Calculated properties

With GGA-PBE, we obtain for Ti₃ReS₈ in P6̄m2 (remark: doubtful) an electronic density of states near the Fermi level (within about 0.4 eV) of 0.410 states/eV per atom.
Calculations on KAgBr₂ in P3̄m1 (at 2 GPa) with PET-OMat-S (machine-learned potential) yield an average volume per atom of 28.3 Å³ per atom.
Calculations on Hf₃VAlSi₃ in Pm with PET-OMAD-S (machine-learned potential) yield a min. optical phonon freq. at Γ (imag. as negative) of 99.32 cm⁻¹.
With GGA-PBEsol, we obtain for WSnO4 in Pnna an average electron effective mass of 1.66 m_e.
Calculations on Pb₂P₂S₇ in C2 (uniaxial strain ∥ [001]: +1%, transverse dimensions constant) with GGA-PBEsol yield a theoretical band gap of 1.62 eV.
With MACE-MPA-0 (machine-learned potential), we obtain for WMo7N8 in Cm (remark: doubtful) a Voigt–Reuss–Hill shear modulus of 196.1 GPa, a polycrystalline Young's modulus (Hill) of 499.9 GPa, a polycrystalline Poisson's ratio ν (Hill average) of 0.275, a polycrystalline longitudinal sound velocity of 7.905 km/s, a polycrystalline transverse sound velocity of 4.406 km/s and a Debye temperature from elastic constants of 679.3 K.
With Stillinger-Weber (force field), we obtain for Zn₅S₂SeTe₂ in I4̄m2 a bulk modulus B_0 of 86 GPa.
Calculations on ErCo6Al6 in Immm with GGA-PBE yield a lattice parameter a of 4.973 Å, a cell parameter along the b axis of 8.263 Å and a c of 8.534 Å.
With GGA-PBEsol, we obtain for a two-dimensional structure of HfSeO (strained +0.5% along both in-plane axes) a strain-induced change in total energy of 0.726 meV per atom and a mean in-plane 2D stress (positive = tensile) of 0.781 N/m.
With PW91, we obtain for phenacite-type trigermanium tetranitride a theoretical band gap of 2.19 eV.
Calculations on Li₂FeNiO₄ in I4̄m2 (ε_biax = +1.6% in the (110) plane, all other strains zero) with vdW-DF-cx yield an electronic density of states near the Fermi level (within about 0.2 eV) of 0.570 states/eV per atom, a spin polarization near the Fermi level of -43.19 % and a highest spin magnetic moment among all atomic sites of 2.930 μ_B.
Calculations on a sheet of GaTe (+1% biaxial strain in its plane) with GGA-PBEsol yield a min. optical phonon freq. at Γ (imag. as negative) of 43.17 cm⁻¹.